Computed values

Calculations on Rb2NbO3F [I4mm] with r2SCAN (remark: doubtful: two programs disagree under PBEsol) yield a lowest q = 0 optical phonon frequency ν_opt (minus sign if imaginary) of -88.60 cm^-1. Calculations on Mn4Pd3Fe [P4/mmm] with PBEsol yield a lowest q = 0 optical phonon frequency ν_opt (minus sign if imaginary) of 78.36 cm^-1.